Compound	Space group	Case	Functional	Remark	Result
HfZrAg	P4/mmm	(110) surface, 4.5 Å film	MS0	-	density of electronic states g(E) within roughly 0.2 eV on either side of the Fermi level 1.272 states/eV per atom
Co2Ag2Cu	C2/m	-	EAM (force field)	-	lowest zone-center optical phonon frequency (negative if imaginary) 97.41 cm-1
Fr2KCdF6	I4/m	neutral F vacancy (site 1 of 2), 30-atom cell, from the pure elements	GGA-PBEsol	doubtful: a label or description may not fit the structure that was computed	defect formation energy 0.7 eV
Sr3Cu2Ge3	Cmcm	-	r2SCAN+rVV10	-	density of electronic states g(E) within roughly 0.4 eV on either side of the Fermi level 0.476 states/eV per atom